Computed values

CaAc2TlN [P4/mmm, tetragonal]
functional: r2SCAN+rVV10
avg. Bader vol. (Ca): 15.6 Å3
avg. Bader vol. (Ac): 28.7 Å3
avg. Bader vol. (Tl): 50.1 Å3
avg. Bader vol. (N): 17.9 Å3

HfCrP [Pnma]
functional: r²SCAN
avg. Bader vol. (Hf): 13.8 Å3
avg. Bader vol. (Cr): 11.9 Å3
avg. Bader vol. (P): 18.8 Å3

CoCr2SeS3 [Imm2]
functional: r²SCAN
avg. Bader vol. (Co): 13.4 Å3
avg. Bader vol. (Cr): 9.8 Å3
avg. Bader vol. (Se): 25.2 Å3
avg. Bader vol. (S): 22.8 Å3

NaLi2PuCl6 [R3, rhombohedral]
functional: r2SCAN+U
avg. Bader vol. (Na): 9.4 Å3
avg. Bader vol. (Li): 3.8 Å3
avg. Bader vol. (Pu): 20.8 Å3
avg. Bader vol. (Cl): 33.0 Å3